formula; symmetry; functional; result
Cu2NdLaO2S2; P4mm, #99; r2SCAN meta-GGA; "density of states effective mass for electrons 1.1 m_0; effective density of states at the conduction band edge at 300 K 2.7e+19 cm^-3; energy separation between the two lowest conduction bands 0.01 eV; valence-band hole effective mass 1.2 m_0; hole DOS mass mdh 2.6 m_0; effective density of states at the valence band edge at 300 K 1.1e+20 cm^-3"
PaGdRa2O6; Fm-3m, #225; r2SCAN meta-GGA; "density of states effective mass for electrons 35 m_0; effective density of states at the conduction band edge at 300 K 5.3e+21 cm^-3; energy offset of the next same-spin conduction band 0.48 eV; energy separation to the opposite-spin conduction band minimum 0.00 eV; valence-band hole effective mass 0.97 m_0; hole DOS mass mdh 5.2 m_0"
BiLa3Cs4S8; R-3m, #166; r²SCAN+rVV10; "density of states effective mass for electrons 1.0 m_0; effective density of states at the conduction band edge at 300 K 2.7e+19 cm^-3; energy separation between the two lowest conduction bands 0.00 eV; valence-band hole effective mass 1.4 m_0; hole DOS mass mdh 4.8 m_0; effective density of states at the valence band edge at 300 K 2.6e+20 cm^-3"
ordered K2.75Li0.25MnO4; I-42m, #121; r²SCAN+U; "density of states effective mass for electrons 19 m_0; effective density of states at the conduction band edge at 300 K 2.1e+21 cm^-3; energy offset of the next same-spin conduction band 0.06 eV; valence-band hole effective mass 16 m_0; hole DOS mass mdh 12 m_0; effective density of states at the valence band edge at 300 K 1.1e+21 cm^-3"
C10H8Br2CdCl2N2; P2_1/c, #14; r²SCAN+rVV10; "density of states effective mass for electrons 7.0 m_0; effective density of states at the conduction band edge at 300 K 4.6e+20 cm^-3; energy separation between the two lowest conduction bands 0.00 eV; valence-band hole effective mass 1.2 m_0; hole DOS mass mdh 4.8 m_0; effective density of states at the valence band edge at 300 K 2.7e+20 cm^-3"
Cs2UB2O6; R-3m, #166; r²SCAN+U; "density of states effective mass for electrons 1.7 m_0; effective density of states at the conduction band edge at 300 K 5.3e+19 cm^-3; energy offset of the next same-spin conduction band 0.40 eV; energy separation to the opposite-spin conduction band minimum 0.86 eV; valence-band hole effective mass 9.1 m_0; hole DOS mass mdh 6.0 m_0"
CrIn2LiF6; Fm-3m, #225; r²SCAN+U; "density of states effective mass for electrons 1.6 m_0; effective density of states at the conduction band edge at 300 K 5.3e+19 cm^-3; energy offset of the next same-spin conduction band 0.41 eV; energy separation to the opposite-spin conduction band minimum 0.74 eV; valence-band hole effective mass 1.6 m_0; hole DOS mass mdh 2.2 m_0"
VOF2; P1; r²SCAN+U; "density of states effective mass for electrons 2.8 m_0; effective density of states at the conduction band edge at 300 K 1.2e+20 cm^-3; energy offset of the next same-spin conduction band 0.56 eV; energy separation to the opposite-spin conduction band minimum 0.80 eV; valence-band hole effective mass 19 m_0; hole DOS mass mdh 11 m_0"
TiNa6Br8; R-3m, #166; r²SCAN+U+rVV10; "density of states effective mass for electrons 4.3 m_0; effective density of states at the conduction band edge at 300 K 2.2e+20 cm^-3; energy offset of the next same-spin conduction band 0.48 eV; energy separation to the opposite-spin conduction band minimum 0.56 eV; valence-band hole effective mass 17 m_0; hole DOS mass mdh 8.9 m_0"
Cr2AgAcO8; P-3m1, #164; r2SCAN meta-GGA; "density of states effective mass for electrons 9.6 m_0; effective density of states at the conduction band edge at 300 K 7.5e+20 cm^-3; energy separation between the two lowest conduction bands 0.09 eV; valence-band hole effective mass 5.7 m_0; hole DOS mass mdh 13 m_0; effective density of states at the valence band edge at 300 K 1.2e+21 cm^-3"
RbPaGeO5; C2/c; r2SCAN meta-GGA; "density of states effective mass for electrons 33 m_0; effective density of states at the conduction band edge at 300 K 4.7e+21 cm^-3; energy separation between the two lowest conduction bands 0.00 eV; valence-band hole effective mass 2.7 m_0; hole DOS mass mdh 8.3 m_0; effective density of states at the valence band edge at 300 K 5.9e+20 cm^-3"
Sr7H12Cl2; P-6; r2SCAN meta-GGA; "density of states effective mass for electrons 7.3 m_0; effective density of states at the conduction band edge at 300 K 5e+20 cm^-3; energy separation between the two lowest conduction bands 0.04 eV; valence-band hole effective mass 4.5 m_0; hole DOS mass mdh 7.8 m_0; effective density of states at the valence band edge at 300 K 5.5e+20 cm^-3"
Cu2Cs3Cl7; Ccce, #68; r²SCAN+rVV10; "density of states effective mass for electrons 13 m_0; effective density of states at the conduction band edge at 300 K 1.1e+21 cm^-3; energy offset of the next same-spin conduction band 0.00 eV; valence-band hole effective mass 1.4 m_0; hole DOS mass mdh 1.9 m_0; effective density of states at the valence band edge at 300 K 6.4e+19 cm^-3"
C13H10N4O; P-1, #2; r²SCAN+rVV10; "density of states effective mass for electrons 2.9 m_0; effective density of states at the conduction band edge at 300 K 1.2e+20 cm^-3; energy separation between the two lowest conduction bands 0.13 eV; valence-band hole effective mass 16 m_0; hole DOS mass mdh 12 m_0; effective density of states at the valence band edge at 300 K 1.1e+21 cm^-3"
C15H18ClNO4S; P21; r²SCAN+rVV10; "density of states effective mass for electrons 7.5 m_0; effective density of states at the conduction band edge at 300 K 5.1e+20 cm^-3; energy separation between the two lowest conduction bands 0.00 eV; valence-band hole effective mass 9.8 m_0; hole DOS mass mdh 8.1 m_0; effective density of states at the valence band edge at 300 K 5.8e+20 cm^-3"
ordered BaHf0.5Ti0.5O3; Fm-3m, #225; r2SCAN meta-GGA; "density of states effective mass for electrons 3.0 m_0; effective density of states at the conduction band edge at 300 K 1.3e+20 cm^-3; energy separation between the two lowest conduction bands 0.00 eV; valence-band hole effective mass 2.0 m_0; hole DOS mass mdh 6.8 m_0; effective density of states at the valence band edge at 300 K 4.4e+20 cm^-3"
OsSr2O6; P2_1/c, #14; r2SCAN meta-GGA; "density of states effective mass for electrons 1.8 m_0; effective density of states at the conduction band edge at 300 K 6.1e+19 cm^-3; energy separation between the two lowest conduction bands 0.21 eV; valence-band hole effective mass 13 m_0; hole DOS mass mdh 20 m_0; effective density of states at the valence band edge at 300 K 2.2e+21 cm^-3"
NH4MgPO4·6H2O; Pmn21; r²SCAN+rVV10; "density of states effective mass for electrons 0.51 m_0; effective density of states at the conduction band edge at 300 K 9.2e+18 cm^-3; energy separation between the two lowest conduction bands 1.14 eV; valence-band hole effective mass 16 m_0; hole DOS mass mdh 16 m_0; effective density of states at the valence band edge at 300 K 1.6e+21 cm^-3"
AcNaS2; I4_1/amd, #141; r²SCAN+rVV10; "density of states effective mass for electrons 1.4 m_0; effective density of states at the conduction band edge at 300 K 4.2e+19 cm^-3; energy separation between the two lowest conduction bands 0.00 eV; valence-band hole effective mass 1.6 m_0; hole DOS mass mdh 4.3 m_0; effective density of states at the valence band edge at 300 K 2.3e+20 cm^-3"
Bi6Sr4Se13; P2_1/m, #11; r²SCAN+rVV10; "density of states effective mass for electrons 0.40 m_0; effective density of states at the conduction band edge at 300 K 6.2e+18 cm^-3; energy separation between the two lowest conduction bands 0.17 eV; valence-band hole effective mass 0.35 m_0; hole DOS mass mdh 0.54 m_0; effective density of states at the valence band edge at 300 K 1e+19 cm^-3"
V6KO11; P2_1, #4; r²SCAN+U; "density of states effective mass for electrons 3.2 m_0; effective density of states at the conduction band edge at 300 K 1.4e+20 cm^-3; energy offset of the next same-spin conduction band 0.00 eV; energy separation to the opposite-spin conduction band minimum 0.78 eV; valence-band hole effective mass 4.7 m_0; hole DOS mass mdh 3.7 m_0"
In3O3(PO4); R3m; r2SCAN meta-GGA; "density of states effective mass for electrons 0.31 m_0; effective density of states at the conduction band edge at 300 K 4.4e+18 cm^-3; energy separation between the two lowest conduction bands 4.53 eV; valence-band hole effective mass 4.5 m_0; hole DOS mass mdh 9.1 m_0; effective density of states at the valence band edge at 300 K 6.9e+20 cm^-3"
CuRbCsAs; Ama2, #40; r²SCAN+rVV10; "density of states effective mass for electrons 0.86 m_0; effective density of states at the conduction band edge at 300 K 2e+19 cm^-3; energy separation between the two lowest conduction bands 0.00 eV; valence-band hole effective mass 2.5 m_0; hole DOS mass mdh 2.4 m_0; effective density of states at the valence band edge at 300 K 9.3e+19 cm^-3"
C6H11NO3; P21; r²SCAN+rVV10; "density of states effective mass for electrons 8.1 m_0; effective density of states at the conduction band edge at 300 K 5.8e+20 cm^-3; energy separation between the two lowest conduction bands 0.12 eV; valence-band hole effective mass 27 m_0; hole DOS mass mdh 18 m_0; effective density of states at the valence band edge at 300 K 2e+21 cm^-3"